{"compound": "hydroxylated monoclinic ZrO2(-111), with 4.5 bridging OH per nm²", "system": "reaction [C4H8O]H* + HfCl4 → [C4H8O]HfCl3* + HCl at a full inhibitor layer of butanal (bound by butanal + H* → C4H9O*; 3.0 per nm²), 1.33 nm² cell, gas at 10 Pa", "method": "transition-state theory on optB88-vdW//r2SCAN+rVV10", "remark": "not checked against measurements; an unconfirmed saddle; with estimated vibrations", "Arrhenius activation energy of the reaction from the adsorbed state (250 °C) [eV]": 0.23, "log10 of the rate constant of the reaction from the adsorbed state in s⁻¹ (250 °C)": 10.9, "log10 of the reaction probability per collision (250 °C)": 0.0}
{"compound": "amorphous SiO₂ bearing 4.1 OH groups per square nanometer", "system": "Cl atom (bonded to Nb; Cl-Nb 2.26 Å) of intact adsorbed NbCl5, adsorbed at an areal density of 0.69/nm²", "method": "HSE06 ΔSCF on r2SCAN+rVV10 geometries", "remark": "not checked against measurements; one small patch, and a learned potential made the glass; the surface is metastable, as it has a lower form", "core-level Cl 2p3/2 binding-energy shift (relative to Cl bonded to Nb in gaseous NbCl5, 2.27 Å from its heavy neighbour) [eV]": -1.02}
{"compound": "V_O+H complex in a-InGaO with In:Ga = 1:5", "system": "mean of the values at the individual sites", "method": "HISS", "remark": "a learned potential made the glass; not checked against measurements", "lowest single-hop barrier (charge +1, H moves among the metals) [eV]": 1.61, "lowest single-hop barrier (charge +1, from H on metal to a hydroxyl) [eV]": 1.59}
{"compound": "H-terminated Si₀.₅Ge₀.₅(100)-(2×1) (one H per dimer atom)", "system": "surface Si atom (bonded to Si and 2 Ge, and to Si of the adsorbate; 0.1 Å below the adsorbate-free surface's top heavy atom) beside the adsorbed product of the step Si-H* + SiH2Cl2 → Si-SiH2Cl* + HCl, adsorbed at an areal density of 0.82/nm²", "method": "r2SCAN on r2SCAN+rVV10 geometries", "remark": "one random arrangement of the alloy; the product may have lower forms", "Bader charge of Si (ground state) [e]": 0.27, "Bader charge of Si (with the core hole, counting its charge) [e]": -1.09}